a substrate-free HfO2 film with a thickness of 8 cation layers, cut parallel to the (101) plane of the polar Pca21 crystal (bulk polarization along c, 1×2 supercell, OH⁻ on the positive termination and H⁺ on the negative one, each at a coverage of 1 per 73 Å² cell) was studied in r2SCAN+rVV10 (remark: not checked against measurements), where its mean cation Bader charge in cation layer 7 (counted from the polarization's positive face) equals 2.65 e and its mean cation Bader charge in cation layer 8 (counted from the polarization's positive face) equals 2.59 e.